First-principles data

r2SCAN run on boundary diffusion of Si in hcp Ru along the (20-21)[1-210] symmetric tilt boundary (remark: this method missed its lab check) finished: segregation energy from its most stable site in bulk Ru (negative if bound) = -0.66 eV